Calculated properties

r²SCAN + T-matrix and Boltzmann transport gives Mn on Zn's site in wurtzite ZnO (P63mc) (charge +1, 4 unpaired electrons, no free-carrier scattering, 1e20 defects/cm³) (remark: this method missed its lab check on dopants that give free carriers; leaves out scattering by the defect's spin or reorientation; the longest shear waves are probably too slow) a mean phonon-defect scattering rate at 0.5 THz (mass perturbation only) of 0.00031 ns⁻¹ and a mean phonon-defect scattering rate at 1 THz (mass perturbation only) of 0.0047 ns⁻¹.
r²SCAN + T-matrix and Boltzmann transport gives the Fe_B defect in BN (F-43m) (charge state -2, 3 unpaired electrons, free-carrier scattering neglected, defect concentration 1 × 10²⁰ cm⁻³) (remark: this method missed its lab check on dopants that give free carriers; leaves out scattering by the defect's spin or reorientation) a mean phonon-defect scattering rate at 3 THz (mass perturbation only) of 0.34 ns⁻¹, a mean phonon-defect scattering rate at 4 THz (mass perturbation only) of 1.3 ns⁻¹, a mean phonon-defect scattering rate at 6 THz (mass perturbation only) of 12 ns⁻¹, a mean phonon-defect scattering rate at 8 THz (mass perturbation only) of 120 ns⁻¹, a mean phonon-defect scattering rate at 12 THz (mass perturbation only) of 160 ns⁻¹ and a mean phonon-defect scattering rate at 16 THz (mass perturbation only) of 69 ns⁻¹.
PBEsol (partly with r²SCAN force constants) + T-matrix and Boltzmann transport predicts that Re on Mg's site in MgO (Fm-3m) (charge -1, no free-carrier scattering, 1e20 defects/cm³) (remark: the same calculation in r2SCAN missed its lab check on dopants that give free carriers) has a mean phonon-defect scattering rate at 2 THz (mass perturbation only) of 12 ns⁻¹, a mean phonon-defect scattering rate at 3 THz (mass perturbation only) of 500 ns⁻¹, a mean phonon-defect scattering rate at 4 THz (mass perturbation only) of 170 ns⁻¹, a mean phonon-defect scattering rate at 6 THz (mass perturbation only) of 45 ns⁻¹, a mean phonon-defect scattering rate at 8 THz (mass perturbation only) of 25 ns⁻¹ and a mean phonon-defect scattering rate at 12 THz (mass perturbation only) of 20 ns⁻¹.
r²SCAN + T-matrix and Boltzmann transport predicts that the Ta_Al defect in AlSb (neutral charge state, spin moment 2 μB, defect density 1×10²⁰ cm⁻³) (remark: this method missed its lab check; leaves out scattering by the defect's spin or reorientation) has a mean phonon-defect scattering rate at 0.5 THz (mass perturbation only) of 0.12 ns⁻¹, a mean phonon-defect scattering rate at 1 THz (mass perturbation only) of 4.3 ns⁻¹, a mean phonon-defect scattering rate at 1.5 THz (mass perturbation only) of 99 ns⁻¹, a mean phonon-defect scattering rate at 2 THz (mass perturbation only) of 44 ns⁻¹ and a mean phonon-defect scattering rate at 3 THz (mass perturbation only) of 26 ns⁻¹.
r²SCAN + T-matrix and Boltzmann transport gives the Cu_Hf defect in monoclinic HfO2 (defect charge -2, spin moment 1 μB, off-site Cu configuration, n_def = 1×10²⁰ cm⁻³, scattering by free carriers excluded) (remark: this method missed its lab check on dopants that give free carriers; leaves out scattering by the defect's spin or reorientation; the host's anharmonic force constants fit less well than usual) a mean phonon-defect scattering rate at 1.5 THz (mass perturbation only) of 0.45 ns⁻¹, a mean phonon-defect scattering rate at 2 THz (mass perturbation only) of 1.4 ns⁻¹, a mean phonon-defect scattering rate at 3 THz (mass perturbation only) of 9.1 ns⁻¹, a mean phonon-defect scattering rate at 4 THz (mass perturbation only) of 32 ns⁻¹, a mean phonon-defect scattering rate at 6 THz (mass perturbation only) of 46 ns⁻¹ and a mean phonon-defect scattering rate at 8 THz (mass perturbation only) of 37 ns⁻¹.
r²SCAN + T-matrix and Boltzmann transport gives B on Ga's site in ZnInGaO4 (R3m) (ordered model, charge +2, B relaxed off the site, no free-carrier scattering, 1e20 defects/cm³) (remark: this method missed its lab check on dopants that give free carriers; the real, disordered material conducts heat much less well) a mean phonon-defect scattering rate at 1.5 THz (mass perturbation only) of 0.34 ns⁻¹ and a mean phonon-defect scattering rate at 4 THz (mass perturbation only) of 3.6 ns⁻¹.
r²SCAN + T-matrix and Boltzmann transport predicts that the Co_Si defect in 3C-CSi (F-43m) (neutral charge state, 1 unpaired electron, defect concentration 1 × 10²⁰ cm⁻³) (remark: this method missed its lab check; leaves out scattering by the defect's spin or reorientation; rough, as its spin state depends on the k-points; rough, as a distortion around the defect is nearly unstable) has a mean phonon-defect scattering rate at 2 THz (mass perturbation only) of 0.087 ns⁻¹, a mean phonon-defect scattering rate at 3 THz (mass perturbation only) of 0.53 ns⁻¹, a mean phonon-defect scattering rate at 4 THz (mass perturbation only) of 2.2 ns⁻¹, a mean phonon-defect scattering rate at 6 THz (mass perturbation only) of 30 ns⁻¹, a mean phonon-defect scattering rate at 8 THz (mass perturbation only) of 110 ns⁻¹ and a mean phonon-defect scattering rate at 12 THz (mass perturbation only) of 43 ns⁻¹.
r²SCAN + T-matrix and Boltzmann transport predicts that the Y_B defect in c-BP (1E20 defects/cm3 of charge +2, Y relaxes away from the ideal site, phonon scattering by carriers not included) (remark: this method missed its lab check on dopants that give free carriers; rough, as its electronic state depends on the k-points; rough, as an atom is too loosely held to be harmonic; sensitive to a small gap between the defect's levels; its structure depends on the supercell's size) has a mean phonon-defect scattering rate at 1.5 THz (mass perturbation only) of 0.25 ns⁻¹, a mean phonon-defect scattering rate at 2 THz (mass perturbation only) of 0.91 ns⁻¹, a mean phonon-defect scattering rate at 3 THz (mass perturbation only) of 7.4 ns⁻¹, a mean phonon-defect scattering rate at 4 THz (mass perturbation only) of 58 ns⁻¹, a mean phonon-defect scattering rate at 6 THz (mass perturbation only) of 210 ns⁻¹ and a mean phonon-defect scattering rate at 8 THz (mass perturbation only) of 81 ns⁻¹.
r²SCAN + T-matrix and Boltzmann transport gives Mo on B's site in cubic BAs (F-43m) (neutral, 1 unpaired electron, 1e20 defects/cm³) (remark: this method missed its lab check; leaves out scattering by the defect's spin or reorientation; rough, as its electronic state depends on the k-points) a mean phonon-defect scattering rate at 1.5 THz (mass perturbation only) of 0.35 ns⁻¹, a mean phonon-defect scattering rate at 2 THz (mass perturbation only) of 1.4 ns⁻¹, a mean phonon-defect scattering rate at 3 THz (mass perturbation only) of 15 ns⁻¹, a mean phonon-defect scattering rate at 4 THz (mass perturbation only) of 94 ns⁻¹, a mean phonon-defect scattering rate at 6 THz (mass perturbation only) of 32 ns⁻¹ and a mean phonon-defect scattering rate at 8 THz (mass perturbation only) of 33 ns⁻¹.
r²SCAN + T-matrix and Boltzmann transport predicts that the Hf_Ga defect in GaSb (1×10²⁰ cm⁻³ of defects in the +1 charge state, neglecting phonon-carrier scattering) (remark: this method missed its lab check on dopants that give free carriers) has a mean phonon-defect scattering rate at 0.5 THz (mass perturbation only) of 0.052 ns⁻¹, a mean phonon-defect scattering rate at 1 THz (mass perturbation only) of 2.0 ns⁻¹, a mean phonon-defect scattering rate at 1.5 THz (mass perturbation only) of 38 ns⁻¹, a mean phonon-defect scattering rate at 2 THz (mass perturbation only) of 17 ns⁻¹ and a mean phonon-defect scattering rate at 3 THz (mass perturbation only) of 3.5 ns⁻¹.
HSE06 (partly with r²SCAN force constants) + T-matrix and Boltzmann transport predicts that the W_Si defect in zinc-blende Ge0.5Si0.5 (ordered model, q = -1, S = 1/2, without phonon-carrier scattering, n_def = 1×10²⁰ cm⁻³) (remark: the same calculation in r2SCAN missed its lab check on dopants that give free carriers; leaves out scattering by the defect's spin or reorientation; from a small supercell, whose images affect the defect strongly; the real, disordered material conducts heat much less well; the force constants are rough) has a mean phonon-defect scattering rate at 0.5 THz (mass perturbation only) of 0.047 ns⁻¹, a mean phonon-defect scattering rate at 1 THz (mass perturbation only) of 1.0 ns⁻¹, a mean phonon-defect scattering rate at 1.5 THz (mass perturbation only) of 10 ns⁻¹, a mean phonon-defect scattering rate at 2 THz (mass perturbation only) of 140 ns⁻¹, a mean phonon-defect scattering rate at 3 THz (mass perturbation only) of 56 ns⁻¹ and a mean phonon-defect scattering rate at 4 THz (mass perturbation only) of 37 ns⁻¹.
PBEsol (partly with r²SCAN force constants) + T-matrix and Boltzmann transport gives C on Be's site in wurtzite BeO (P63mc) (charge -2, C relaxed off the site, like an interstitial beside a vacancy, no free-carrier scattering, 1e20 defects/cm³) (remark: the same calculation in r2SCAN missed its lab check on dopants that give free carriers) a mean phonon-defect scattering rate at 3 THz (mass perturbation only) of 0.0059 ns⁻¹, a mean phonon-defect scattering rate at 4 THz (mass perturbation only) of 0.019 ns⁻¹, a mean phonon-defect scattering rate at 6 THz (mass perturbation only) of 0.11 ns⁻¹, a mean phonon-defect scattering rate at 8 THz (mass perturbation only) of 0.45 ns⁻¹, a mean phonon-defect scattering rate at 12 THz (mass perturbation only) of 2.9 ns⁻¹ and a mean phonon-defect scattering rate at 16 THz (mass perturbation only) of 2.9 ns⁻¹.
HSE06 (partly with r²SCAN force constants) + T-matrix and Boltzmann transport gives the La_Ga defect in alpha-Ga2O3 (R-3c) (neutral charge state, relaxed off-site La, defect density 1e20 cm^-3) (remark: the same calculation in r2SCAN missed its lab check; the change in the bonds probably reaches beyond the atoms calculated) a mean phonon-defect scattering rate at 1.5 THz (mass perturbation only) of 0.31 ns⁻¹, a mean phonon-defect scattering rate at 2 THz (mass perturbation only) of 1.3 ns⁻¹, a mean phonon-defect scattering rate at 3 THz (mass perturbation only) of 22 ns⁻¹, a mean phonon-defect scattering rate at 4 THz (mass perturbation only) of 46 ns⁻¹, a mean phonon-defect scattering rate at 6 THz (mass perturbation only) of 30 ns⁻¹ and a mean phonon-defect scattering rate at 8 THz (mass perturbation only) of 29 ns⁻¹.
r²SCAN + T-matrix and Boltzmann transport gives the Ga_Zn defect in TeZn (1×10²⁰ cm⁻³ of defects in the +1 charge state, neglecting phonon-carrier scattering) (remark: this method missed its lab check on dopants that give free carriers) a mean phonon-defect scattering rate at 0.5 THz (mass perturbation only) of 0.00011 ns⁻¹, a mean phonon-defect scattering rate at 1 THz (mass perturbation only) of 0.0032 ns⁻¹, a mean phonon-defect scattering rate at 1.5 THz (mass perturbation only) of 0.057 ns⁻¹ and a mean phonon-defect scattering rate at 2 THz (mass perturbation only) of 0.10 ns⁻¹.
HSE06 (partly with r²SCAN force constants) + T-matrix and Boltzmann transport predicts that the B_Se defect in SeZn (charge state -1, 2 unpaired electrons, free-carrier scattering neglected, defect concentration 1 × 10²⁰ cm⁻³) (remark: the same calculation in r2SCAN missed its lab check on dopants that give free carriers; leaves out scattering by the defect's spin or reorientation; from a small supercell, whose images affect the defect strongly) has a mean phonon-defect scattering rate at 0.5 THz (mass perturbation only) of 0.019 ns⁻¹, a mean phonon-defect scattering rate at 1 THz (mass perturbation only) of 0.33 ns⁻¹, a mean phonon-defect scattering rate at 1.5 THz (mass perturbation only) of 1.8 ns⁻¹, a mean phonon-defect scattering rate at 2 THz (mass perturbation only) of 8.1 ns⁻¹ and a mean phonon-defect scattering rate at 3 THz (mass perturbation only) of 28 ns⁻¹.